Calculated properties

Formula, Theory, Remark, Shortest interatomic distance to Mo at the top of the lowest hopping barrier [Å], "Saddle-point height over the outermost atom of the clean surface, lowest-energy hopping path [Å]", Bader charge at the saddle point of the lowest-barrier hop [e], Hirshfeld spin moment (absolute value) of the diffusing adatom at the top of the lowest hopping barrier [Bohr magnetons]
single chlorine atom on the (211) face of molybdenum, r²SCAN+rVV10, the slab's magnetism may be an artefact, 2.30, 2.43, -0.60, 0.00